compound  symmetry  system  experiment  functional  remark  result
MgZn₆O₇  #160  Al substitutional on Zn (site 2 of 6), with 4.17% aluminum  -  HSE06 hybrid DFT  doubtful  calculated widest gap near the Fermi level 1.874 eV
SrSnO3  Imma  -  SrSnO3 (Pnma): band gap 4.0 eV (approximate value)  r2SCAN meta-GGA  -  calculated widest gap near the Fermi level 2.556 eV; calculated gap between filled and empty levels 2.556 eV
AcOH  #216  As substitutional on O, 1 out of 8  -  r2SCAN meta-GGA  -  calculated widest gap near the Fermi level 2.404 eV; calculated gap between filled and empty levels 0.000 eV
ZrGeO₄  #88  -  -  r2SCAN meta-GGA  -  calculated widest gap near the Fermi level 4.539 eV; calculated gap between filled and empty levels 4.539 eV
Na₂Ba₂UO₂S₄  #2  neutral missing Ba atom, calculated in a cell of 44 atoms  -  DD-r2SCANH  -  calculated widest gap near the Fermi level 3.053 eV; calculated gap between filled and empty levels 3.053 eV
InGaAlSb3  Pm  Ge substituting for Sb (next to 2 Al, 1 Ga and 1 In), 1 in 12  -  r2SCAN meta-GGA  -  calculated widest gap near the Fermi level 0.570 eV; calculated gap between filled and empty levels 0.000 eV
Ge₁₁Si₅  #1  -  -  DD-PBE0  -  calculated widest gap near the Fermi level 0.758 eV; calculated gap between filled and empty levels 0.758 eV
InGa₅P₂As₄  #25  neutral Ga on the As site (site 3 of 4), calculated in a cell of 24 atoms  -  r2SCAN meta-GGA  -  calculated widest gap near the Fermi level 0.210 eV; calculated gap between filled and empty levels 0.000 eV